formula  space group  system  method  result
initially clean α-Al<sub>2</sub>O<sub>3</sub>(0001) after substitution of O by 2 F (0.7 nm⁻²)  -  recoil ejection of AlF from the surface, AlF given 15.34 eV along the outward surface normal as one unit, bound to the surface by 2 Al-O and 1 Al-F bonds, Al 1.63 Å beneath the top atom, 1.37 nm² cell, T = 0 K, one MD run  r2SCAN molecular dynamics  z(6.76 fs) − z(0) for AlF 0.53 Å; z(13.87 fs) − z(0) for AlF 1.02 Å; z(23.78 fs) − z(0) for AlF 1.55 Å; z(35.99 fs) − z(0) for AlF 2.03 Å; z(52.59 fs) − z(0) for AlF 2.52 Å; z(74.12 fs) − z(0) for AlF 3.00 Å
bixbyite In2O3  Ia-3  Mo on In's site, charge +1, spin 1, on the In site with 6 O at a mean 2.19 Å, about C2 symmetry, nucleus: Mo with 6 O at 2.01 to 2.16 Å, part of the defect and with the most spin  PBEsol on HSE06 geometries  atomic spin population (Voronoi partitioning) 1.320 electrons